Calculated properties

- bare (110) face of molybdenum, inhibitor layer of 1-hexene (bound by BuCHCH2 → BuCHCH2*), in-plane cell area 1.54 nm²: RPBE//r²SCAN+rVV10 (remark: r2SCAN+rVV10 missed its lab check on layers' densities and losses; another form of the layer is likelier) coverage-dependent reaction energy per added molecule (0 to 0.7 molecules per nm²) -0.65 eV
- amorphous HfO2 surface with an OH density of 6.7 nm⁻², inhibitor layer of benzoic acid (bound by PhCOOH + OH* → C7H5O2* + H2O), in-plane cell area 1.19 nm²: ωB97M-V//r²SCAN+rVV10 (remark: r2SCAN+rVV10 missed its lab check on layers' densities and losses; one patch of a glass that a learned potential made) coverage-dependent reaction energy per added molecule (0 to 0.8 molecules per nm²) -0.80 eV
- Ru(0001) slab carrying a complete H adlayer in the fcc hollows, inhibitor layer of butanethiol (bound by BuSH → C4H9S* + ½ H2), in-plane cell area 1.57 nm²: r²SCAN+rVV10 (remark: this method missed its lab check on layers' densities and losses; this layer may not form) coverage-dependent reaction energy per added molecule (0 to 0.6 molecules per nm²) -0.57 eV
- bare TiN(100) slab, inhibitor layer of (dimethylamino)dimethyl(octyl)silane (bound by SiMe2(nOct)(NMe2) → SiC12H28N* + ½ H2), in-plane cell area 1.78 nm²: RPBE//r²SCAN+rVV10 (remark: r2SCAN+rVV10 missed its lab check on layers' densities and losses; this layer may not form) coverage-dependent reaction energy per added molecule (0 to 0.6 molecules per nm²) 1.83 eV